Computed values

With rSCAN, we obtain for a sheet of TaS2 (two layers, turned 180°, S over S) a D(E) averaged from about 0.2 eV below to about 0.2 eV above E$_{F}$ of 0.724 states/eV per atom. With r2SCAN meta-GGA, we obtain for a sheet of NbOS (bilayer, one layer rotated by 180°, O directly above S) a D(E) averaged from about 0.2 eV below to about 0.2 eV above E$_{F}$ of 1.187 states/eV per atom.